trirutile-type nickel tantalate, (001) facet, 18.0 Å thin film by HSEsol → electron affinity 4.45 eV
Ba$_{2}$Cu$_{3}$O$_{5}$ [Immm], (010) facet, 7.9 Å thin film by r²SCAN → density of states within about 0.2 eV of the Fermi level 0.451 states/eV per atom